Computed values

DFT-r2SCAN run on Ga3Al5N7As (space group P3m1) finished: density of states N(E) averaged over approximately EF ± 0.4 eV = 0.066 states/eV per atom
DFT-HSE06 run on Ni7PtCoFe3 (space group Pmmm, #47) finished: density of states N(E) averaged over approximately EF ± 0.4 eV = 0.194 states/eV per atom, spin polarization near EF = -1.82 %, maximum atom-resolved spin moment = 3.527 Bohr magnetons
DFT-r2SCAN run on Ni2Sc7Te2 (space group Imm2, #44) finished: density of states N(E) averaged over approximately EF ± 0.4 eV = 0.828 states/eV per atom
DFT-r2SCAN run on InBa (space group Cmcm, #63) (remark: doubtful: it relaxed to a cell whose proportions differ from the given one's by over 8%) finished: density of states N(E) averaged over approximately EF ± 0.4 eV = 0.807 states/eV per atom, relative energy vs. the P-1 polymorph = 26.62 meV per atom
DFT-HSE06 run on Hf3TiBi2As2 (space group P-3m1), P-3m1 order with 0% unlike pairs finished: density of states N(E) averaged over approximately EF ± 0.4 eV = 0.272 states/eV per atom
DFT-r2SCAN run on MoMnAs2 (space group Pmn2_1, #31), parallel spins finished: density of states N(E) averaged over approximately EF ± 0.4 eV = 0.375 states/eV per atom, spin polarization near EF = -14.69 %, maximum atom-resolved spin moment = 3.383 Bohr magnetons
DFT-r2SCAN run on copper aluminate spinel, -0.5% strain applied along the [111] axis (remark: doubtful: the cells may be in different spin or electronic states, so their differences needn't come from the stated change) finished: density of states N(E) averaged over approximately EF ± 0.4 eV = 0.356 states/eV per atom, spin polarization near EF = -92.92 %, maximum atom-resolved spin moment = 0.696 Bohr magnetons
mBEEF run on Cd2Zr (space group I4_1/amd, #141), -2.25% (001) biaxial strain finished: density of states N(E) averaged over approximately EF ± 0.4 eV = 0.860 states/eV per atom
DFT-HSE06 run on Mn5Ge2 (space group C2/c) finished: density of states N(E) averaged over approximately EF ± 0.4 eV = 0.390 states/eV per atom, spin polarization near EF = -32.72 %, maximum atom-resolved spin moment = 4.075 Bohr magnetons [measured: Mn5Ge2 (κ): ordered moment = 2.02 μB (for Mn, second Mn sublattice)]
WC run on rutile vanadium dioxide finished: density of states N(E) averaged over approximately EF ± 0.4 eV = 0.529 states/eV per atom, spin polarization near EF = 84.52 %, maximum atom-resolved spin moment = 1.005 Bohr magnetons
MS-PBEl run on In2AlSe4 (space group I-4) finished: density of states N(E) averaged over approximately EF ± 0.4 eV = 0.268 states/eV per atom, E − E(I-42m ordering) = 16.03 meV per atom
TASK run on IrLiRbCl6 (space group P-31m, #162) finished: density of states N(E) averaged over approximately EF ± 0.4 eV = 0.343 states/eV per atom
DFT-r2SCAN run on ordered YAuSi0.25Ge0.75 (space group Cm, #8), +1.2% (010) biaxial strain finished: density of states N(E) averaged over approximately EF ± 0.4 eV = 0.383 states/eV per atom, energy difference ΔE with respect to the unstrained lattice = 2.663 meV per atom, mean biaxial stress (tension positive) = 1.715 GPa
r²SCAN-L run on Ni3CoPd2Fe2Mn4 (space group I4mm, #107) finished: density of states N(E) averaged over approximately EF ± 0.4 eV = 0.578 states/eV per atom, spin polarization near EF = -43.60 %, maximum atom-resolved spin moment = 3.766 Bohr magnetons
DFT (LDA) run on Pt12Rh3Ir (space group Imm2, #44) finished: density of states N(E) averaged over approximately EF ± 0.4 eV = 1.642 states/eV per atom
r²SCAN+SOC run on NbTi3SiC2 (space group Cmcm, #63) finished: density of states N(E) averaged over approximately EF ± 0.4 eV = 0.392 states/eV per atom